compound & symmetry & system & theory & remark & γ$_{surf}$ [J/m^2] \\
\hline
Ni3Pt3GeSi2 & P-62m & (20-21) surface, no spin & r2SCAN meta-GGA & - & 1.6 \\
Pd$_{2}$AlSi (10$\bar{2}$) & P2$_{1}$ & - & r2SCAN meta-GGA & - & 1.1 \\
Bi$_{2}$InTaO$_{7}$ (011) & Imma & - & r2SCAN meta-GGA & perhaps lowered by a distortion & 0.8 \\
LiMg$_{2}$InTe$_{4}$ (103) & I$\bar{4}$2m & - & r2SCAN+rVV10 & - & 0.6 \\
Cs$_{2}$Mg$_{3}$S$_{4}$ (001) & Ibam & - & r2SCAN+rVV10 & may be polar & 1.2 \\
LiCuBeSnS$_{4}$ (110) & I$\bar{4}$ & - & r2SCAN meta-GGA & - & 0.8 \\
Ni$_{28}$Pt$_{4}$Ge$_{30}$BAs (001) & P1 & no spin & r2SCAN meta-GGA & - & 1.2 \\
FeRuIrGe (111) & F$\bar{4}$3m & - & r2SCAN meta-GGA & - & 2.1 \\
Zn$_{2}$SiSe$_{4}$ (103) & I$\bar{4}$ & - & r2SCAN+rVV10 & may be polar & 0.7 \\
IrPt$_{3}$Si$_{2}$ (120) & Pmn2$_{1}$ & - & r2SCAN meta-GGA & - & 2.1 \\
Ru$_{3}$IrGaGe$_{3}$ (10$\bar{1}$0) & R3 & - & r2SCAN meta-GGA & - & 1.8 \\
Hf$_{15}$WO$_{32}$ (10$\bar{1}$) & P1 & - & r2SCAN meta-GGA & - & 1.6 \\
ThZrSb (110) & P4/nmm & - & r2SCAN meta-GGA & - & 1.4 \\
Li$_{5}$IrPt$_{4}$In$_{6}$ (111) & F$\bar{4}$3m & - & r2SCAN+rVV10 & - & 1.0 \\
Lu4In2Se7 & P21/m & (001) surface & r2SCAN+rVV10 & - & 0.1 \\
Hf3Ir2CuInSb2 & Imm2 & (101) surface & r2SCAN meta-GGA & may be polar & 1.7 \\
Li3Ga2N3 & P63mc & (21-30) surface & r2SCAN meta-GGA & - & 1.2 \\
Zr$_{9}$Ta$_{7}$N$_{24}$ (10$\bar{1}$1) & R3 & - & r2SCAN meta-GGA & - & 1.5 \\
Pd$_{5}$Pb$_{3}$ (31$\bar{1}$) & C2/c & - & r2SCAN meta-GGA & - & 0.9 \\
SrLaZnNbO$_{6}$ (010) & P2$_{1}$ & - & r2SCAN meta-GGA & - & 1.2 \\
SrCu$_{3}$O$_{4}$ (131) & Cmmm & - & r2SCAN meta-GGA & - & 1.0 \\
NiRhBi$_{4}$ (011) & P2$_{1}$/c & no spin & r2SCAN+rVV10 & - & 0.9 \\
TlIn$_{18}$Sb$_{5}$S$_{36}$ (20$\bar{1}$) & Pm & - & r2SCAN meta-GGA & - & 0.3 \\
Zr$_{13}$Hg$_{6}$N$_{8}$ (0001) & P$\bar{3}$m1 & - & r2SCAN meta-GGA & - & 0.8 \\
LaGeAsO$_{6}$ (11$\bar{2}$0) & P312 & - & r2SCAN meta-GGA & - & 1.1 \\
Ba$_{2}$Ti$_{2}$Si$_{3}$O$_{12}$ (100) & P2$_{1}$3 & - & r2SCAN meta-GGA & - & 1.1 \\
Ga2Al2GeSb2Te & C2 & (30-1) surface & r2SCAN+rVV10 & - & 0.7 \\
Fe$_{2}$NiAl$_{3}$ (012) & Pmmm & - & r2SCAN meta-GGA & perhaps lowered by a distortion & 2.0 \\
La3BeN3 & P4/mmm & (210) surface & r2SCAN meta-GGA & - & 0.9 \\
NbAgHg (001) & Cmme & - & r2SCAN meta-GGA & - & 0.4 \\
Rb$_{13}$K$_{4}$CuC$_{18}$O$_{18}$N$_{18}$ (100) & C2 & - & r2SCAN meta-GGA & - & 0.5 \\
HgBe$_{3}$I$_{6}$ (12$\bar{3}$2) & R$\bar{3}$ & - & r2SCAN+rVV10 & - & 0.2 \\